Relaxed structures from a DFT study of the reaction TaBr5* → TaBr4* + Br* on Si-terminated TaSi2(10-12) precovered with 6.5 Br per nm²

They can include metastable forms and reference structures, such as a clean host or a free molecule. Learned potentials proposed many of the starting structures, and made any amorphous part.

A slab (Br10Si60Ta27), relaxed in rev-vdW-DF2 with the first 45 atoms held:
97
Lattice="14.3049 0 0 -4.6427 10.6756 0 0 0 27.5" pbc="T T F"
Si 10.787 1.638 6
Si 6.519 2.264 6.038
Si -0.298 5.197 6
Si 9.74 5.822 6.038
Si 2.923 8.755 6
Si -1.344 9.381 6.038
Si 13.721 0.529 6.488
Si 2.636 4.087 6.488
Si 5.857 7.646 6.488
Ta 8.317 0.564 6.88
Si 4.068 1.101 6.86
Ta 11.538 4.123 6.88
Si 7.289 4.66 6.86
Ta 0.454 7.681 6.88
Si 10.509 8.218 6.86
Ta 0.257 3.004 7.31
Ta 3.478 6.563 7.31
Ta 6.698 10.121 7.31
Ta 1.67 0.107 7.74
Ta 4.891 3.665 7.74
Ta 8.112 7.224 7.74
Si 9.069 3.049 7.759
Si -2.015 6.607 7.759
Si 1.205 10.166 7.759
Si 12.182 1.921 8.132
Si 1.098 5.48 8.132
Si 4.319 9.038 8.132
Si 6.761 2.045 8.581
Si 2.493 2.671 8.62
Si 9.981 5.604 8.581
Si 5.714 6.229 8.62
Si -1.103 9.162 8.581
Si 8.935 9.788 8.62
Si 9.695 0.936 9.069
Si -1.389 4.494 9.069
Si 1.831 8.053 9.069
Si 0.042 1.508 9.442
Si 3.263 5.067 9.442
Si 6.483 8.625 9.442
Ta 4.291 0.971 9.461
Ta 7.512 4.53 9.461
Ta 10.733 8.088 9.461
Ta 10.536 3.411 9.891
Ta -0.548 6.97 9.891
Ta 2.672 10.528 9.891
Ta 11.957 0.52 10.282
Si 5.061 3.451 10.318
Ta 0.866 4.079 10.271
Si 8.28 7.018 10.324
Ta 4.085 7.639 10.272
Si -2.813 10.561 10.317
Si 8.184 2.321 10.692
Si 11.404 5.875 10.691
Si 0.31 9.433 10.692
Si 12.78 3.071 11.13
Si 1.687 6.643 11.135
Si 4.92 10.197 11.131
Si 2.653 2.443 11.226
Si 5.869 5.99 11.236
Si 9.09 9.576 11.327
Si 5.679 1.346 11.753
Si 8.875 4.919 11.783
Si -2.195 8.462 11.759
Ta 0.267 1.409 11.981
Ta 3.46 4.978 11.975
Ta 6.681 8.507 11.987
Si 10.414 1.862 12.163
Si -0.679 5.428 12.185
Si 2.547 8.983 12.167
Ta 3.312 0.247 12.391
Ta 6.53 3.788 12.428
Ta 9.757 7.336 12.43
Ta 7.953 0.818 12.8
Ta 11.173 4.372 12.796
Ta 0.081 7.942 12.814
Si 12.212 0.354 12.926
Si 1.122 3.914 12.885
Si 4.321 7.466 12.899
Si 4.167 2.792 13.095
Si 7.352 6.356 13.212
Si -3.671 9.893 13.288
Si 8.847 3.111 13.496
Si -2.265 6.691 13.516
Si 0.983 10.239 13.494
Si -1.162 2.898 13.725
Si 2.007 6.397 13.728
Si 5.216 9.931 13.729
Br 3.283 1.592 14.894
Br 6.202 4.946 14.906
Br 8.871 7.193 15
Br 6.809 0.473 15.306
Br 10.079 3.903 15.309
Br -1.06 7.58 15.312
Br -3.9 10.061 15.56
Br 2.401 5.9 15.93
Br 5.595 9.463 15.939
Br -0.758 2.731 15.969
